First-principles data

MnPdSi (P6̄2m), (202̄1) slab, top layer Pd, then MnSi | r2SCAN | E_vac − EF: 4.6 eV
Ge, tantalum interstitial | r2SCAN with HSE06 band edges | PL FWHM (300 K, hole capture, initial charge 0): 0.25 eV
quartz (SiO₂) (P3₂21), gallium incorporated on the silicon sublattice complexed with the lithium interstitial | HSE06 (remark: Ga_Si–Li_i can rearrange into a lower defect) | binding energy Eb for (Ga_Si-Liᵢ)• from Ga_Si× + Liᵢ• (> 0 is attractive): 0.37 eV | binding energy Eb for (Ga_Si-Liᵢ)× from Ga_Si′ + Liᵢ• (> 0 is attractive): 1.39 eV
Sr₂CuAgAs₂ (P6̄m2), (0001) slab, top layer half a layer of Sr, then CuAs, from the bulk band edges | r2SCAN (remark: The ionisation energy lies outside the usual range, so it may be wrong) | E_vac − E_VBM: 1.5 eV
BaCaZnP2 (Cmc21), Fe on Zn's site | r2SCAN+rVV10 with HSE06 band edges | ZPL (e⁻ capture at q = +1): 0.69 eV | lattice relaxation energy for electron capture by the +1 charge state: 0.23 eV | average phonon energy for electron capture in charge state +1: 25 meV | lower-bound estimate of the Huang–Rhys parameter S for electron trapping in charge state +1: 9.0 | classical barrier height Eb for radiationless electron capture at defect charge +1: 0.23 eV | Eem (radiative e⁻ capture, initial charge +1): 0.46 eV
RbYS₂ (R3̄m), rubidium vacancy, defect formation energy minimized over growth conditions | r2SCAN+rVV10 with HSE06 band edges | formation energy at the VBM for charge state +1: 0.84 eV | formation energy at the VBM for charge state 0: 1.18 eV | formation energy at the VBM for charge state -1: 1.59 eV
polar orthorhombic HfO₂ (Pca2₁), strontium incorporated on the hafnium sublattice complexed with strontium incorporated on the hafnium sublattice | HSE06 | binding energy Eb for Fermi level in the middle of the gap (> 0 is attractive): -0.61 eV | binding energy Eb for Fermi level at the conduction band minimum (> 0 is attractive): -0.61 eV | binding energy Eb for neutral pair from neutral constituents (> 0 is attractive): 0.24 eV
La₃AgSiSe₇ (P6₃), selenium-on-silicon antisite defect | HSE06 | (−1/−2) charge transition level above the VBM: 1.59 eV | (−1/−2) charge transition level below the CBM: 0.77 eV
Ca₄Ag₃Sn (R3̄m), (101̄1) slab, top layer Ag, then Ca, Ag, Ca and Sn | r2SCAN | E_vac − EF: 2.9 eV
Y₅MgZn₄ (P4/mmm), (100) slab, top layer 5 Y, then MgZn₄ | r2SCAN | E_vac − EF: 3.0 eV
Ca5(BO3)3F (Cm), interstitial O | r2SCAN with HSE06 band edges | number of unpaired spins in charge state +1: 1 | number of unpaired spins in charge state 0: 0.00 | number of unpaired spins in charge state -2: 0.00
Sc₃IrO (Cmcm), (100) slab, top layer Sc₃IrO, then Sc₃IrO | r2SCAN | E_vac − EF: 3.3 eV
KNdS₂ (R3̄m), fluorine incorporated on the sulfur sublattice | HSE06 (remark: 4f levels left out) | (+1/0) charge transition level above the VBM: 3.07 eV | (+1/0) charge transition level below the CBM: 0.06 eV
Sc6Se2S (P21/c), (10-4) surface, ending in Se over Sc | r2SCAN | E_vac − EF: 3.3 eV
SrCa₃Hf₄O₁₂ (Pm), oxygen vacancy, 1b site (0.09, 0.5, 0.49), under growth conditions most favorable to the defect | r2SCAN with HSE06 band edges (remark: further charges may be stable) | formation energy (EF = Eg/2): -0.88 eV
Cu₂Al₂TeS₃ (C2), fluorine incorporated on the tellurium sublattice | r2SCAN with HSE06 band edges | (+1/−1) charge transition level above the VBM: 1.77 eV | (+1/−1) charge transition level below the CBM: 0.61 eV
ZrMo₂O₈ (P3̄m1) | r2SCAN+rVV10 | monolayer thickness t (top to bottom atomic plane): 6.92 Å | strain ε of the layer when freed from the bulk: -0.5 % | interlayer d-spacing of the bulk: 5.53 Å | shortest distance between atoms in adjacent layers: 3.11 Å
SrCu₂O₃ (Cmmm), (111) slab, top layer O, then Cu, from the bulk band edges | r2SCAN | E_vac − E_VBM: 4.6 eV
AgTaS₃ (Cmcm), tantalum-on-silver antisite defect, defect formation energy minimized over growth conditions | r2SCAN with HSE06 band edges (remark: further charges may be stable) | formation energy at the VBM for charge state +3: 4.01 eV | formation energy at the VBM for charge state +2: 3.62 eV | formation energy at the VBM for charge state +1: 3.68 eV
CuAu-type InGaP₂, (112) slab, top layer P, then InGa | r2SCAN | outward displacement of the outermost P atoms relative to the slab centre: 0.20 Å
Sb₂Se₃ (C2/m), (201̄) slab, top layer Se, then Sb | r2SCAN+rVV10 | surface energy: 0.3 J/m2
Na₂Al₂Si₃O₁₀·2H₂O (Fdd2), (100) slab, top layer half a layer of O, then SiOH, half a layer of O and O, from the bulk band edges | HSE06 | EA: 1.8 eV
MgTiN₂ (R3̄m), (101̄10) slab, top layer N, then MgTi, from the bulk band edges | HSE06 | EA: 3.4 eV
wurtzite GaN (P63mc), Ca on Ga's site next to interstitial F | HSE06 (remark: Ca_Ga–F_i can rearrange into a lower defect; F_i can rearrange into a lower defect) | binding energy Eb for Fermi level in the middle of the gap (> 0 is attractive): 0.26 eV | binding energy Eb for Fermi level at the conduction band minimum (> 0 is attractive): 0.26 eV
BN, Ag migration by the interstitial mechanism, hexagonal, charge 0, unpaired electrons: 1 | RPA+ on HSE06's orbitals (remark: The program warned of lost_moment; this method missed its lab check) | migration energy within the (0 0 1) plane: 0.05 eV
half-Heusler TmNiBi, (110) slab, top layer TmNiBi, then TmNiBi, from the bulk band edges | HSE06 (remark: 4f levels left out) | EA: 3.3 eV
Pr₂Co₂I (P6₃/mmc) | r2SCAN+rVV10 (remark: 4f levels left out) | density of states at the Fermi level with spin-orbit coupling: 0.59 per eV per atom
Rb₄ThMo₄O₁₆ (C2/c), hydrogen interstitial | r2SCAN with HSE06 band edges | (+1/0) charge transition level above the VBM: 3.33 eV | (+1/0) charge transition level below the CBM: 1.81 eV
Ba₂ZnO₃ (C2/c), barium vacancy, 8f site at (0.23, 0.21, 0.35), most favorable growth conditions for the defect | r2SCAN with HSE06 band edges (remark: further charges may be stable) | formation energy at the VBM for charge state -1: 3.34 eV | formation energy at the VBM for charge state -2: 4.29 eV
BaCrF₆ (C2/m), neutral barium vacancy, at the Ba-rich extreme | r2SCAN+U | defect formation energy: 12.9 eV
Sc₄ZrN₅ (Immm), (011) slab, top layer half a layer of Sc, then N, Sc, N and Zr | r2SCAN | E_vac − EF: 2.1 eV
Cu₂Ga₂Se₃S (C2), copper-on-gallium antisite defect, defect formation energy minimized over growth conditions | r2SCAN with HSE06 band edges (remark: further charges may be stable) | formation energy at the VBM for charge state 0: 0.66 eV | formation energy at the VBM for charge state -1: 1.41 eV | formation energy at the VBM for charge state -2: 1.98 eV